Calculated properties

| formula | space group | case | method | remark | f_res,min from the phonon scattering phase shifts, sharp or broad resonance [THz] |
|---|---|---|---|---|---|
| 4H-SiC | - | point defect Pt_C, 4H structure, k site of the C sublattice, charge-neutral defect | PBEsol (partly with r2SCAN force constants) + T-matrix | not checked against measurements; from a small supercell, whose images affect the defect strongly | 3.0 |
| ZnTe | F-43m | vacancy on Te's site, charge +2 | r2SCAN + T-matrix | not checked against measurements; the defect's scattering is probably a little low; a charged defect's resonance can depend on the cell's size; a lower structure may have been missed; this charge state may not be the stable one | 2.5 |
| zinc-blende AlP | F-43m | interstitial Mg, charge +2 | PBEsol (partly with r2SCAN force constants) + T-matrix | not checked against measurements; the defect's scattering is probably a little low; a charged defect's resonance can depend on the cell's size | 5.9 |
| Ge | - | point defect Coᵢ, net charge: +1, number of unpaired electrons: 2 | r2SCAN + T-matrix | not checked against measurements; leaves out scattering by the defect's spin or reorientation | 3.4 |
| cubic C | No. 227 | point defect Mo_C, charge state +1, 1 unpaired electron | HSE06 (partly with r2SCAN force constants) + T-matrix | not checked against measurements; leaves out scattering by the defect's spin or reorientation; rough, as its electronic state depends on the k-points | 3.1 |
| B4 OZn | - | K incorporated on the Zn sublattice, charge state -1 | r2SCAN + T-matrix | not checked against measurements; the defect's scattering is probably a little low; a charged defect's resonance can depend on the cell's size | 2.0 |
| aluminum nitride (AlN) | - | point defect In_Al, neutral charge state | r2SCAN + T-matrix | not checked against measurements | 4.0 |
| bixbyite In2O3 | Ia-3 | Au on In's site, S6-symmetric In site, charge +2 | HSE06 (partly with r2SCAN force constants) + T-matrix | not checked against measurements; the defect's scattering is probably a little low; a charged defect's resonance can depend on the cell's size | 3.8 |
| cubic BN | - | point defect Alᵢ, in the q = +3 charge state | PBEsol (partly with r2SCAN force constants) + T-matrix | not checked against measurements; the defect's scattering is probably a little low; a charged defect's resonance can depend on the cell's size | 10 |
| corundum (Al₂O₃) | - | point defect Cuᵢ, in the q = +1 charge state | r2SCAN + T-matrix | not checked against measurements; the defect's scattering is probably a little low; a charged defect's resonance can depend on the cell's size; rough, as an atom is too loosely held to be harmonic | 1.7 |
| β-Si₃N₄ | - | point defect Naᵢ, in the q = +1 charge state | HSE06 (partly with r2SCAN force constants) + T-matrix | not checked against measurements; the defect's scattering is probably a little low; a charged defect's resonance can depend on the cell's size; this method makes the pure crystal's conductivity far too high; rough, as an atom is too loosely held to be harmonic | 0.84 |
| indium arsenide (InAs) | - | point defect Siᵢ, in the q = +2 charge state | r2SCAN + T-matrix | not checked against measurements; the defect's scattering is probably a little low; a charged defect's resonance can depend on the cell's size; the host's gap nearly or wholly closes in this functional | 2.3 |
| Si | - | point defect H_Si, q = +1, off-site relaxation to a geometry resembling H_i + neighboring vacancy | PBEsol (partly with r2SCAN force constants) + T-matrix | not checked against measurements; from a small supercell, whose images affect the defect strongly; rough, as an atom is too loosely held to be harmonic; sensitive to a small gap between the defect's levels | 1.2 |
| zinc-blende BP | F-43m | In on B's site, neutral | PBEsol (partly with r2SCAN force constants) + T-matrix | not checked against measurements; from a small supercell, whose images affect the defect strongly | 3.3 |
| zinc-blende GeSi | F-43m | La on Ge's site, ordered model, charge -1, La relaxed off the site, like an interstitial beside a vacancy | HSE06 (partly with r2SCAN force constants) + T-matrix | not checked against measurements; from a small supercell, whose images affect the defect strongly; the real, disordered material conducts heat much less well; rough, as an atom is too loosely held to be harmonic | 0.94 |
| magnesium oxide (MgO) | - | point defect Hf_Mg, in the q = +2 charge state | HSE06 (partly with r2SCAN force constants) + T-matrix | not checked against measurements; the defect's scattering is probably a little low; a charged defect's resonance can depend on the cell's size | 4.0 |
| ZnInGaO4 | R3m | V on Ga's site, ordered model, charge +2 | r2SCAN + T-matrix | not checked against measurements; the defect's scattering is probably a little low; a charged defect's resonance can depend on the cell's size; the real, disordered material conducts heat much less well | 5.0 |
| tetragonal rutile SnO₂ | - | point defect Ga_Sn, in the q = +1 charge state | r2SCAN + T-matrix | not checked against measurements; the defect's scattering is probably a little low; a charged defect's resonance can depend on the cell's size | 4.4 |
| indium phosphide (InP) | - | point defect Oᵢ, neutral charge state | PBEsol (partly with r2SCAN force constants) + T-matrix | not checked against measurements; rough, as an atom is too loosely held to be harmonic | 0.88 |
| gallium nitride (GaN) | - | point defect In_Ga, neutral charge state | HSE06 (partly with r2SCAN force constants) + T-matrix | not checked against measurements | 3.9 |
| cubic BAs | No. 216 | point defect Sn_B, in the q = +1 charge state | HSE06 (partly with r2SCAN force constants) + T-matrix | not checked against measurements; from a small supercell, whose images affect the defect strongly | 3.1 |
| α-Ga2O3 | R-3c | vacancy on Ga's site, charge -3 | PBEsol (partly with r2SCAN force constants) + T-matrix | not checked against measurements; the defect's scattering is probably a little low; a charged defect's resonance can depend on the cell's size; the change in the bonds probably reaches beyond the atoms calculated; a lower structure may have been missed; this charge state may not be the stable one | 3.8 |
| wurtzite BeO | - | point defect Hf_Be, in the q = +2 charge state | r2SCAN + T-matrix | not checked against measurements; the defect's scattering is probably a little low; a charged defect's resonance can depend on the cell's size; rough, as an atom is too loosely held to be harmonic | 1.6 |